Calculated properties

formula; space group; method; mean atomic volume [Å3/atom]
Ca2SnSiO6; C2/m; GGA-PBEsol; 10.7